Q: What does PBEsol give for rhombohedral ZrSiC2 (space group R3m) (lattice parameters set to TiSiC2 values) (remark: doubtful)?
A: The low-frequency dielectric constant is 21.2.

Task: estimate the PBEsol result for hexagonal GeO2.
Answer: low-frequency dielectric constant 6.4
In experiments on GeO2 (phase not stated), the static permittivity is 7.44 (in the basal plane, 298 K, infrared).

Q: What does PBE give for chalcopyrite MgGeP2?
A: The low-frequency dielectric constant is 12.0.

Task: estimate the PBEsol result for trigonal MgCdTe2 (space group P3m1) (+1.6% (0001) biaxial strain) (remark: doubtful).
Answer: low-frequency dielectric constant 9.7